| compound | method | remark | result |
|---|---|---|---|
| reaction TaCl5(g) + 9 SiH2I2(g) → TaSi2(s) + 9/2 SiI4(g) + 5/2 SiCl2(g) + 9 H2(g) | optB88-vdW//rev-vdW-DF2 | this method missed its lab check, putting depositions too far uphill | electronic reaction energy ΔEr 2.27 eV; reaction free energy at 200 °C with each gas at 1 bar -0.76 eV; reaction free energy at 300 °C with each gas at 1 bar -1.32 eV; reaction free energy at 400 °C with each gas at 1 bar -1.88 eV |
| reaction IrO(MeCp)* → IrO* + (MeCp)* on Ir(211) | optB88-vdW//rev-vdW-DF2 | this method puts whole depositions too far uphill | reaction energy for separately adsorbed reactants and products -1.02 eV |